formula	symmetry	case	theory	result
LaAsP	P21/c	(010) surface, 13.4 Å film	PET-OMAD-S (machine-learned potential)	γ_surf 0.69 J/m^2
hexagonal UPdIn	P-62m	-	r2SCAN meta-GGA	E_f -0.48 eV atom⁻¹